First-principles data

Crystal & Space group & Case & Method & Remark & Result \\
\hline
NbTaP2 & P-6m2 & - & GGA-PBE & - & atomic volume 16 Å³/atom \\
Nb2WCrN4 (niobium tungsten chromium nitride) & Fmm2, orthorhombic & - & GGA-PBEsol & - & magnetic moment per atom 0.2 Bohr magnetons per atom \\
ZrSi3O8 & Fmm2 & - & GGA-PBEsol & - & effective mass of electrons 0.74 mₑ \\
Al4PAs2Sb & Pmm2 & +1.6% uniaxial strain along [100] & rSCAN & - & energy relative to the unstrained structure 2.065 meV/atom; uniaxial stress (tension positive) 1.745 GPa \\
ordered Ta0.25Nb0.75C & C2/m, monoclinic & at 4.5 GPa & r²SCAN & - & length of lattice vector a 10.45 Å; lattice constant b 3.152 Å; cell parameter along the c axis 5.461 Å; density ρ 9.518 g cm⁻³; average nearest-neighbor distance ⟨dNN⟩ 2.222 Å; minimum first-shell distance around Ta 2.216 Å \\
AlVC2 (aluminum vanadium carbide) & R3m, rhombohedral & - & GGA-PBEsol & - & mh* (harmonic average over directions) 1.312 mₑ \\
In2AlP2As & Cm, monoclinic & - & PET-MAD-S 1.6+D3(BJ) (machine-learned potential) & without LO-TO splitting & top zone-centre optical mode 418 cm-1 \\
SrCu2Ge2 (strontium copper germanide) & I4/mmm, tetragonal & - & GGA-PBEsol & - & product of resistivity and electron mean free path along the c direction 10.09 10⁻¹⁶ Ω m² \\